First-principles data

## Co3Te8 in R-3, (01-12) slab
r2SCAN results
surface energy γ: 0.44 J m-2

## InMo3Se3 in P63/m, (12-30) slab
r2SCAN results
remark: perhaps lowered by a distortion
surface energy γ: 0.14 J m-2

## Nb4Fe4Si7 in I4/mmm, (211) slab
r2SCAN results
surface energy γ: 2.28 J m-2

## inverse spinel NiFe2O4 in Imma, (110) slab
r2SCAN+U+rVV10 results
remark: may be polar
surface energy γ: 1.83 J m-2

## LuBiO4 in P2/c, (11-1) slab, alternate slab termination
r2SCAN results
surface energy γ: 0.96 J m-2

## CaFe2O4-type BaLa2O4, (101) slab
r2SCAN results
surface energy γ: 0.88 J m-2

## c-BP, (111) slab
r2SCAN+rVV10 results
remark: may be polar
surface energy γ: 2.94 J m-2

## Gd2Os in Fm-3m, (331) surface
r2SCAN+rVV10 results
surface energy γ: 1.28 J m-2

## Mo3PdPtN in P213, (111) surface
r2SCAN results
surface energy γ: 2.60 J m-2

## Cs2ZrAs2 in Ibam, (010) slab
r2SCAN results
surface energy γ: 0.17 J m-2

## Pb5Zr5O14 in P1, (1-11) slab
r2SCAN+U+rVV10 results
surface energy γ: 1.03 J m-2

## ordered BeGeAs1.5P0.5 in C2, (110) slab
r2SCAN results
surface energy γ: 1.04 J m-2